DFT results

Formula  Symmetry  Method  Remark  Result
CuAg₃Si₂S₂Se₄  P1  MS0  doubtful: it includes the strain energy of another functional's geometry  energy of mixing from Cu2SiSSe2 and Ag2SiSSe2 in the Cmc21 structure 7.638 meV/atom
Cu₃AgSi₂S₂Se₄  P1  DFT (PBEsol)  -  energy of mixing from Cu2SiSSe2 and Ag2SiSSe2 in the Cmc21 structure 6.629 meV/atom; hole mass (harmonic mean over directions) 0.685 m_e
CuAgSiSSe₂  P2₁  hybrid DFT (HSE06)  -  energy of mixing from Cu2SiSSe2 and Ag2SiSSe2 in the Cmc21 structure 3.553 meV/atom